DFT results

According to DD-PBE0 on HSE06 geometries, Ru on Ge's site in diamond-cubic Ge [Fd-3m] (at the measured lattice, charge -1, spin 1/2, about C3v symmetry, nucleus: Ge with 4 Ge at 2.45 Å, 6.23 Å from the atom with the most spin, mean of 3 alike) (remark: sensitive to the k-mesh; rough, as it's sensitive to the k-mesh; the isotropic part lacks core polarization) has an a_iso(⁷³Ge) of -24.6 MHz and a b(⁷³Ge) (hyperfine tensor with A∥ = a + 2b) of -0.82 MHz.